According to HSE06, the In-Y pair (In_Hf–Y_Hf) in m-HfO2 (remark: the host may rearrange around In_Hf–Y_Hf(0)) has a net spin moment (charge 0) of 0 μB.